Computed values

CCSD(T)//PBE0-D3(BJ) predicts that the gas-phase reaction Ir(thd)(CO)2 + H2 → IrH(CO)2 + Hthd (thd: 2,2,6,6-tetramethyl-3,5-heptanedionato) (remark: not checked against measurements) has a reaction enthalpy at 298 K of 193.7 kJ/mol.

B2GP-PLYP-D3(BJ)//ωB97X-D3(BJ) predicts that the gas-phase dissociative ionization e⁻ + MoCp2F → MoCpF + Cp⁺ + 2 e⁻ (remark: not checked against measurements) has a thermochemical threshold energy at 0 K of 11.77 eV.

ωB97M-V//ωB97X-D3(BJ) gives gaseous HfCl4 (name: hafnium tetrachloride) a change in the cation's energy on relaxing from the neutral's geometry of -0.60 eV and a change in the anion's energy on relaxing from the neutral's geometry of -0.65 eV.

r2SCAN+rVV10 predicts that W(NtBu)2(NMe2)2 adsorbed on TiN(111), with a full layer of O in the places of the next N, and H on one O in three (non-dissociative adsorption, θ = 0.62 nm⁻²) (remark: an idealized termination; at best metastable, as a reacted form is lower in r2SCAN+rVV10) has a net Bader charge on the adsorbate of 0.10 e and a work function change on adsorption of -0.54 eV.

r2SCAN+rVV10 gives Ir adatom on pristine freestanding monolayer h-BN (at the top of the penetration barrier) a distance from the sheet's mid-plane of 0.05 Å, a Bader charge of Ir of 0.14 e, a Hirshfeld moment of Ir of 0.47 μB, a net spin moment of 1 μB, a shortest Ir-B distance of 1.88 Å and a shortest Ir-N distance of 1.99 Å.

r2SCAN on r2SCAN+rVV10 geometries predicts that a C atom (bonded to 3 C and Pt) of intact adsorbed Pt(MeCp)Me3 on bare CoSi2(111), ending in a Si-Co-Si trilayer (coverage 0.91 per nm²) has a Bader charge of C (ground state) of -0.10 e, a Bader charge of C (with the core hole, counting its charge) of -1.20 e and an adsorbate's gain of Bader electrons with the core hole (which overstates the charge transfer) of 0.58.

ωB97M-V/C-PCM//B3LYP-D4 predicts that SiF₃(NHSiH₃) + H₂SO₄ → SiH₃(NH₂) + SiF₃(OS(O)₂(OH)) in aqueous solution (pure water as a continuum only, non-dissociated solutes at 1 mol/L) (remark: checked against only a few measurements) has a Gibbs energy of reaction at 25 °C of 12.2 kJ/mol.

DFT-LDA predicts that H-doped perovskite SrTiO₃ (2 interstitial H, 1 Sr-site vacancy in 4 formula units) (most stable arrangement identified, unstressed, Cm (No. 8), pseudo-cubic frame a ≤ b ≤ c, mechanically clamped monodomain at 0 K) (remark: the same calculation in r2SCAN+rVV10 missed its lab check; the cell is polar, so this may be a frozen ferroelectric's response; omits the quantum motion that keeps real SrTiO3 non-polar) has a permittivity between fields of ±1 MV/cm (along a) of 201, a polarization induced by 1 MV/cm (along a, in the stiffer sense) of 15.71 μC/cm², an energy density stored at 1 MV/cm (along a, in the stiffer sense) of 4.93 J/cm³, a polarization induced by 1 MV/cm (along a, in the softer sense) of 19.67 μC/cm² and an energy density stored at 1 MV/cm (along a, in the softer sense) of 5.32 J/cm³.